wurtzite-type Al0.67Sc0.33N(0001) capacitor with Ti-terminated TiN(111) electrodes at zero bias, 8 cation planes thick, ordered alloy with zigzag chains of the minority cation, rock-salt TiN strained to the film, abrupt single-domain model, Ru replacing the metal in the electrode's first plane at the top interface, P pointing away from the top interface by r2SCAN+rVV10 (remark: not checked against measurements) → mean bulk cation–anion polar displacement along the out-of-plane direction 0.50 angstrom